First-principles data

Within DFT (PBE), a sheet of 2H-WSSe (P63mc) (2 layers) is found to have a m$_e$* of 0.32 m0.
Within DFT (PBE), monoclinic ordered In$_{0.5}$Ga$_{0.5}$AlO$_3$ (Cm) is found to have a m$_e$* of 0.30 m0.
Within DFT (PBE), triclinic ordered Na$_{3.5}$Li$_{0.5}$B$_2$O$_5$ (P1) is found to have a m$_e$* of 0.54 m0.
Within DFT (PBEsol), monoclinic HgCd$_4$MgSe$_4$S$_2$ (Cm) is found to have a m$_e$* of 0.08 m0.
Within r2SCAN+D3(BJ), a two-dimensional structure of tetragonal germanium disulfide (P4$_2$/nmc) (4 layers) is found to have a m$_e$* of 0.24 m0.
Within DFT (PBE), monoclinic cadmium magnesium zinc oxide CdMgZnO$_3$ (Cm) is found to have a m$_e$* of 0.20 m0.
Within vdW-DF-cx, orthorhombic Ti$_2$GeO$_6$ (C222) is found to have a m$_e$* of 3.01 m0.
Within DFT (PBE), orthorhombic ordered W$_{0.5}$Mo$_{0.5}$O$_3$ (Pmn2$_1$) is found to have a m$_e$* of 0.76 m0.
Within optB86b-vdW, monoclinic ordered SnGe$_2$PbSe$_{0.5}$S$_{3.5}$ (Cm) is found to have a m$_e$* of 0.34 m0.
MgGeBr6 (R3) was studied in DFT-LDA, where its m$_e$* equals 0.49 m0.
monoclinic ordered HfGe$_{1.5}$Si$_{0.5}$N$_4$ (Pm) was studied in DFT (PBE), where its m$_e$* equals 0.34 m0.
Within PBE+D3(BJ), a two-dimensional structure of 4H-cadmium iodide (P6$_3$mc) (2 layers) is found to have a m$_e$* of 0.46 m0.
Within PBE+D3(BJ), orthorhombic ordered Cd$_{0.25}$Hg$_{0.75}$I$_{0.5}$Br$_{1.5}$ (Pmm2) is found to have a m$_e$* of 0.23 m0.
Within DFT (PBE), monoclinic ordered In$_{0.1}$Ga$_{0.1}$Al$_{0.8}$P (Pm) (remark: doubtful) is found to have a m$_e$* of 0.35 m0.
A two-dimensional structure of monoclinic ordered SnS$_{1.8}$Se$_{0.2}$ (Cm) (2 layers) was studied in PBE+D3(BJ) (remark: doubtful), where its m$_e$* equals 0.39 m0.
Within r2SCAN+rVV10, ScAlO3 (R3c) is found to have a m$_e$* of 3.18 m0.